Simulation summary

Si-terminated bare CoSi2(111) surface (outermost trilayer Si-Co-Si), surface Co atom (bonded to 7 Si, and to Si of the adsorbate; 0.5 Å below the adsorbate-free surface's top heavy atom) beside reacted SiH3Cl (split into SiH3 (on Co and Si) and Cl (on Co and Si)), coverage 0.91 per nm² / r²SCAN+rVV10 (remark: other products may be lower) / min. Co-Si bond distance 2.21 angstrom / longest Co-Si bond distance 2.40 angstrom / d(Co–Si_ads) 2.22 angstrom